DFT results

When PdTa2O6 (Cmmm, orthorhombic) is calculated with LDA (remark: doubtful: it includes the strain energy of another functional's geometry), the energy relative to the P42/mnm order is 36.89 meV/atom.
We ran HSE on MgBi2O6 (P-42_1m, tetragonal) (remark: doubtful: it includes the strain energy of another functional's geometry) and found that its energy relative to the P42/mnm order is 114.6 meV/atom.
When Ru2VO6 (P-42_1m, tetragonal) is calculated with SevenNet-l3i5 (machine-learned potential) (remark: doubtful: the cells may differ in a second way, such as a distortion that only some of them made, so their differences needn't come from the stated change), the energy relative to the P42/mnm order is -13.13 meV/atom.